{"formula": "Ta5Rh", "sg": "Cmmm, No. 65", "case": "+3% [100] uniaxial strain", "xc": "BEEF-vdW", "remark": "doubtful: the average over energy may be far from the value at the Fermi level itself, and can even change the other way", "N(E) within ~0.2 eV of E_F [states/eV per atom]": 0.756}
{"formula": "Co3GaC", "sg": "Pm-3m, No. 221", "xc": "WC", "remark": "doubtful: the average over energy may be far from the value at the Fermi level itself, and can even change the other way", "N(E) within ~0.2 eV of E_F [states/eV per atom]": 0.559}
{"formula": "V4Mo3Ni", "sg": "P4/mmm, No. 123", "xc": "PBEsol", "N(E) within ~0.2 eV of E_F [states/eV per atom]": 1.081, "spin polarisation in the vicinity of the Fermi level [%]": 5.71, "largest local spin magnetic moment μ_spin [μ_B]": 0.183}
{"formula": "Fe4ZnGa3", "sg": "R-3m, No. 166", "xc": "PBEsol", "N(E) within ~0.2 eV of E_F [states/eV per atom]": 1.182, "spin polarisation in the vicinity of the Fermi level [%]": -74.82, "largest local spin magnetic moment μ_spin [μ_B]": 1.299}
{"formula": "MoAg4", "sg": "I4/m", "case": "on the lattice of MoPd4", "xc": "r²SCAN", "N(E) within ~0.2 eV of E_F [states/eV per atom]": 0.932}
{"formula": "CoPtPdSi3", "sg": "P4mm, No. 99", "case": "external pressure of 15 GPa", "xc": "r²SCAN", "N(E) within ~0.2 eV of E_F [states/eV per atom]": 0.426}
{"formula": "Pd3Pt", "sg": "P6_3/mmc, No. 194", "xc": "r²SCAN", "N(E) within ~0.2 eV of E_F [states/eV per atom]": 1.977}
{"formula": "Cr2TaMoC4", "sg": "Pmm2", "case": "-1.5% uniaxial strain along [010]", "xc": "PBEsol", "N(E) within ~0.2 eV of E_F [states/eV per atom]": 0.472, "energy relative to the unstrained structure [meV atom⁻¹]": 5.224, "tension-positive uniaxial stress [GPa]": -11.42}
{"formula": "WCoSi", "sg": "F-43m, No. 216", "xc": "WC", "N(E) within ~0.2 eV of E_F [states/eV per atom]": 1.389, "Fermi-surface average of v_F [10⁵ m/s]": 2.254}
{"formula": "Pt3PdIn2", "sg": "P4/mmm, No. 123", "xc": "mBEEF", "N(E) within ~0.2 eV of E_F [states/eV per atom]": 0.509}
{"formula": "Sc2S", "sg": "P63mc", "xc": "PBEsol", "N(E) within ~0.2 eV of E_F [states/eV per atom]": 0.881}
{"formula": "europium dicarbide (EuC2)", "sg": "C2/c, No. 15", "xc": "r²SCAN", "N(E) within ~0.2 eV of E_F [states/eV per atom]": 1.894, "spin polarisation in the vicinity of the Fermi level [%]": 95.90, "isotropic shear modulus μ (Hill approximation) [GPa]": 28.34, "polycrystalline Young's modulus (Hill) [GPa]": 72.04, "largest local spin magnetic moment μ_spin [μ_B]": 6.666, "Hill-averaged Poisson ratio": 0.271}